Simulation summary

crystal  space group  functional  remark  energy of mixing from BaTiN2 and BaTiP2 in the P4/nmm structure [meV/atom]
Ba4Ti4P7N  I-42m, tetragonal  HSE  doubtful: it includes the strain energy of another functional's geometry  50.61